First-principles data

| Crystal | Symmetry | Case | Method | Computed energy band gap [eV] |
|---|---|---|---|---|
| VMo2 | P21/m | - | DFT-HSE06 | 0.00 |
| Ca$_3$W$_2$N$_6$ | - | thin (101)-oriented layer, about 8 Å thick (on the ordered crystal's own axes) | HISS | 2.08 |
| ThC | - | thin (001)-oriented layer, about 8 Å thick, with Nb for the outermost Th | DFT-PBEsol | 0.00 |
| Pb$_6$S$_2$TeSe$_3$ | Cm | - | vdW-DF-cx | 0.31 |